Calculated properties

crystal & space group & case & method & HSE06 rms displacement of Zr along one axis at 0 K [angstrom] & HSE06 rms displacement of Zr along one axis at 298 K [angstrom] \\
\hline
PbZrO$_4$ & P2/c & element: Zr & harmonic phonons in HSE06 (as a correction to r2SCAN's) & 0.0332 & 0.064 \\